{"formula": "NaCdP", "sg": "F-43m", "xc": "PBEsol", "longitudinal wave velocity of the polycrystalline aggregate [km s⁻¹]": 4.552, "transverse elastic wave velocity in the polycrystal [km s⁻¹]": 2.615, "ΘD (elastic) [K]": 312.6}
{"formula": "Ir2 Mn1", "sg": "Cmmm", "xc": "PBEsol", "longitudinal wave velocity of the polycrystalline aggregate [km s⁻¹]": 4.923, "transverse elastic wave velocity in the polycrystal [km s⁻¹]": 3.177, "ΘD (elastic) [K]": 439.3}
{"formula": "B1 Ga1 In2 P1 Sb3", "sg": "Pmm2", "xc": "PET-OMAD-S (machine-learned potential)", "longitudinal wave velocity of the polycrystalline aggregate [km s⁻¹]": 4.067, "transverse elastic wave velocity in the polycrystal [km s⁻¹]": 2.149, "ΘD (elastic) [K]": 241.4}
{"formula": "Al1 Hf1 In3 V2", "sg": "Fmm2", "xc": "HSE06", "longitudinal wave velocity of the polycrystalline aggregate [km s⁻¹]": 4.805, "transverse elastic wave velocity in the polycrystal [km s⁻¹]": 2.582, "ΘD (elastic) [K]": 326.4}
{"formula": "Co2 Fe1 Zn1", "sg": "P4/mmm", "xc": "PBEsol", "longitudinal wave velocity of the polycrystalline aggregate [km s⁻¹]": 5.803, "transverse elastic wave velocity in the polycrystal [km s⁻¹]": 2.956, "ΘD (elastic) [K]": 441.9}
{"formula": "Ag1 La1 Mg1 Na1", "sg": "F-43m", "xc": "PET-MAD-S 1.6 (machine-learned potential)", "longitudinal wave velocity of the polycrystalline aggregate [km s⁻¹]": 3.259, "transverse elastic wave velocity in the polycrystal [km s⁻¹]": 1.575, "ΘD (elastic) [K]": 176.8}
{"formula": "Ag1 In1 Zn1", "sg": "F-43m", "xc": "PET-OMAD-S (machine-learned potential)", "longitudinal wave velocity of the polycrystalline aggregate [km s⁻¹]": 3.055, "transverse elastic wave velocity in the polycrystal [km s⁻¹]": 0.713, "ΘD (elastic) [K]": 88.42}
{"formula": "Co2 Ge1 Si1 Ta8", "sg": "P422", "xc": "PBEsol", "longitudinal wave velocity of the polycrystalline aggregate [km s⁻¹]": 5.007, "transverse elastic wave velocity in the polycrystal [km s⁻¹]": 2.656, "ΘD (elastic) [K]": 353.5}
{"formula": "Cl4 I4 Pb3 Sn1", "sg": "P1", "xc": "rVV10", "remark": "doubtful: it relaxed to a cell whose proportions differ from the given one's by over 8%", "longitudinal wave velocity of the polycrystalline aggregate [km s⁻¹]": 2.320, "transverse elastic wave velocity in the polycrystal [km s⁻¹]": 1.015, "ΘD (elastic) [K]": 103.6}
{"formula": "Cs4Si2As3P", "sg": "Cm", "xc": "PBEsol", "longitudinal wave velocity of the polycrystalline aggregate [km s⁻¹]": 2.640, "transverse elastic wave velocity in the polycrystal [km s⁻¹]": 1.394, "ΘD (elastic) [K]": 143.2}
{"formula": "Cu2 Ga1 In1 O16 W4", "sg": "C2", "xc": "PBEsol", "longitudinal wave velocity of the polycrystalline aggregate [km s⁻¹]": 5.215, "transverse elastic wave velocity in the polycrystal [km s⁻¹]": 2.595, "ΘD (elastic) [K]": 388.8}
{"formula": "Al2 Sr1 Y1", "sg": "Fm-3m", "xc": "PET-OMat-S (machine-learned potential)", "longitudinal wave velocity of the polycrystalline aggregate [km s⁻¹]": 4.558, "transverse elastic wave velocity in the polycrystal [km s⁻¹]": 2.551, "ΘD (elastic) [K]": 283.4}
{"formula": "Hf1 Mo3 Nb2", "sg": "Amm2", "xc": "PBEsol", "longitudinal wave velocity of the polycrystalline aggregate [km s⁻¹]": 5.246, "transverse elastic wave velocity in the polycrystal [km s⁻¹]": 2.537, "ΘD (elastic) [K]": 331.5}
{"formula": "Fe1 Nb1 O4", "sg": "Cmmm", "xc": "PBEsol", "remark": "not the ground state", "longitudinal wave velocity of the polycrystalline aggregate [km s⁻¹]": 7.552, "transverse elastic wave velocity in the polycrystal [km s⁻¹]": 4.018, "ΘD (elastic) [K]": 600.7}
{"formula": "TaNb2W2Ru", "sg": "Cmmm", "xc": "PBEsol", "longitudinal wave velocity of the polycrystalline aggregate [km s⁻¹]": 5.089, "transverse elastic wave velocity in the polycrystal [km s⁻¹]": 2.468, "ΘD (elastic) [K]": 326.9}
{"formula": "Ca3PbGa4O10", "sg": "P1", "xc": "PBEsol", "longitudinal wave velocity of the polycrystalline aggregate [km s⁻¹]": 6.096, "transverse elastic wave velocity in the polycrystal [km s⁻¹]": 3.189, "ΘD (elastic) [K]": 458.7}